DFT results

Compound  Space group  System  Method  Remark  Result
amorphous In-Ga-Zn oxide (In:Ga:Zn = 5:1:6)  -  In atom (bonded to 6 O; 3.55 Å from the defect) at an O vacancy with one H 2.4 Å away (charge -1; as H on metal; the missing O was bonded to 1 In and 2 Zn; the metals nearest to the vacant site are Zn at 1.5 Å, Zn at 1.6 Å, In at 2.4 Å, Zn at 2.8 Å and Zn at 2.9 Å)  r²SCAN  such values missed their lab check, which had only other elements; a learned potential made the glass; it may ionize in a larger cell; metals trap two of the electrons, and in HSE06 such forms are almost never as stable as charge +1  quadrupole coupling C_Q of ¹¹⁵In -124 MHz; field-gradient asymmetry η 0.49
free-standing (100) slab of cubic (Fm-3m) ZrO<sub>2</sub> with 6 cation layers  -  H<sub>2</sub>O adsorbed on both faces, 2 per 26 Å² on each  PBEsol on r2SCAN+rVV10 geometries  not checked against measurements; the film left that phase as it relaxed, and what it became depends on the search; sensitive to the arrangement of H  magnitude of the difference between its faces' vacuum levels 0.04 eV
tetragonal barium titanium oxide  P4mm  point defect K<sub>i</sub>, μ<sub>i</sub> = μ<sub>i</sub>(pure element) for every species  rev-vdW-DF2 with HSE06 band edges  the perfect host is probably unstable at 0 K; a lower state may be missing; not checked against measurements  formation energy with Fermi level in mid gap 4.59 eV; most stable charge with Fermi level in mid gap 1 e
ZrSi<sub>2</sub> (zirconium disilicide)  Cmcm  randomly distributed F_Si substitutional defects, concentration 9% on the silicon sublattice, 5.9 per 100 sites overall  GGA-PBEsol  many defects may have changed form on relaxing  root-mean-square displacement of the atoms from their lattice sites 0.21 Å; largest principal strain against the perfect crystal at equal volume (in any cell, uncertain by up to 2 points) 0.9 %
wurtzite AlN  P63mc  Ca on Al's site next to interstitial H, charge +1, spin 1/2, about C1 symmetry, nucleus: Al with 4 N at 1.85 to 1.91 Å, 1.91 Å from the atom with the most spin  DD-PBE0 on HSE06 geometries  the isotropic part lacks core polarization  isotropic ²⁷Al hyperfine coupling a -27.9 MHz; axial ²⁷Al hyperfine coupling b (A∥ = a + 2b) 0.90 MHz
(CH3)2NNH2 adsorbate on Ru(0001) predosed with 1.3 hfac per square nanometre  -  1.59 nm² cell, hfac: hexafluoroacetylacetonate  rev-vdW-DF2  -  net Bader charge on the adsorbate 0.30 e; work function change on adsorption -0.70 eV; highest harmonic wavenumber of the adsorbate 3289 cm-1
Al<sub>2</sub>SbAs  P-4m2  point defect Cr<sub>Al</sub>, ordered alloy, under the most favorable growth conditions for the defect, Δμ_Cr = -0.13 eV and Δμ_Al = -0.31 eV relative to the elemental phases  r2SCAN+rVV10 with HSE06 band edges  not checked against measurements  formation energy with Fermi level at valence band top (charge +1) 1.21 eV; formation energy with Fermi level at valence band top (charge 0) 1.38 eV; formation energy with Fermi level at valence band top (charge -1) 2.38 eV; formation energy with Fermi level at valence band top (charge -2) 4.15 eV; formation energy with Fermi level in mid gap 1.38 eV
C  Fd-3m  Co on C's site at the 30° Shockley partial, Burgers vector 1/6⟨112⟩, line along ⟨110⟩, glide plane (111), core structure: glide set, with its core atoms paired along the line, one defect per 10.1 Å of line  dielectric-dependent r2SCAN hybrid on r2SCAN geometries  the same calculation in r2SCAN missed its lab check in Si  binding energy to the dislocation (positive if they attract, Fermi level at mid-gap, charge -1 at the core and 0 in the bulk) 2.71 eV